Q: What does r2SCAN+rVV10//rev-vdW-DF2 give for phosphorus adatom layer on the silicon-terminated Mo5Si3(110) surface (cell cross-section 1.01 nm^2) (remark: not checked against measurements; lies above a mixture of thinner and denser layers in rev-vdW-DF2)?
A: The average formation energy per adsorbed species at 9.9 per square nanometre, relative to PH3 and H2 in the gas phase is -0.65 eV.

Task: estimate the harmonic transition-state theory on rev-vdW-DF2 result for Rh(CH2CHCH2)3(ads) → Rh(CH2CHCH2)2(CH2CHCH)(ads) + H(ads) on the Rh(211) surface (remark: this method missed its lab check on barriers; it probably has a faster way to split).
Answer: log10 of the forward rate coefficient in s⁻¹ at 200 °C 8.8, log10 of the forward rate coefficient in s⁻¹ at 300 °C 9.5, log10 of the forward rate coefficient in s⁻¹ at 400 °C 10.0, log10 of the reverse rate constant in s⁻¹ at 300 °C, per site at unit coverages 3.6 and log10 of the reactive sticking probability at 300 °C 0.0

Q: What does HSE06 on r2SCAN+rVV10 geometries give for wurtzite AlN co-doped with Mg on 2.08% of cation sites and O on 2.08% of anion sites (zero pressure, single Al47MgN47O SQS realization, lowest switching path found with all atoms free to move independently, 48 f.u.) (remark: not checked against measurements)?
A: The polarization reversal barrier is 85.9 meV per formula unit.

Task: estimate the r²SCAN result for an O atom (bonded to 1 Ga and 2 Zn at 1.80 to 2.03 Å) in amorphous GaZnO_x (Ga/Zn = 1/1) (quenched sample no. 2, free of defects) (remark: such values missed their lab check; a learned potential made the glass).
Answer: electric quadrupole coupling constant C_Q of the O-17 nucleus 5.01 MHz and η (EFG) 0.35